Simulation summary

Formula; Space group; Case; Theory; Remark; A_iso(¹¹⁵In) [MHz]; ¹¹⁵In dipolar hyperfine coupling T (A∥ = A_iso + 2T) [MHz]
bixbyite indium oxide; -; point defect N_O, charge 0, spin 1/2, about C1 symmetry, nucleus: In with 5 O at 2.14 to 2.27 Å and 1 N at 2.18 Å, 2.18 Å from the atom with the most spin; DD-PBE0 on HSE06 geometries; the isotropic part lacks core polarization; -158; -3.40
monoclinic IGZO; P2/m, #10; point defect N_i, Ga and Zn ordered in rows, charge +2, spin 1/2, about Cs symmetry, nucleus: In with 6 O at 2.10 to 2.39 Å, 3.07 Å from the atom with the most spin, mean of 2 alike; r2SCAN on HSE06 geometries; the isotropic part lacks core polarization; 67.2; 3.40